DFT results

Crystal	Case	Functional	Remark	Lower bound on log₁₀(r_Cu(111)/r_Si3N4) for hydroxylated Si3N4 at 150 °C	Lower bound on log₁₀(r_Cu(111)/r_Si3N4) for hydroxylated Si3N4 at 250 °C	Lower bound on log₁₀(r_Cu(111)/r_Si3N4) for hydroxylated Si3N4 at 350 °C	Upper limit of lg of the ratio of uptake rates, Cu(111) over hydroxylated Si3N4, at 150 °C	Upper limit of lg of the ratio of uptake rates, Cu(111) over hydroxylated Si3N4, at 250 °C	Upper limit of lg of the ratio of uptake rates, Cu(111) over hydroxylated Si3N4, at 350 °C
bare Cu(111) vs. β-Si3N4(0001) (6.0 nm⁻² OH, 6.0 nm⁻² NH)	initial uptake of HfCl4 after the inhibitor (dimethylamino)trimethylsilane (100 Pa; a layer with a one-molecule gap in each cell wherever it stays), precursor at 10 Pa	transition-state theory on r2SCAN+rVV10 (no better than guessing on published processes)	this method missed its lab check on sticking probabilities; first steps on ideal surfaces, not a film's selectivity; the limits are for a further step that takes 1 s or no time; the slab has a lower form; this approach missed its lab check on selectivity; uptake on hydroxylated Si3N4 is rough	-3.0	-5.5	-7.2	0.0	2.3	2.7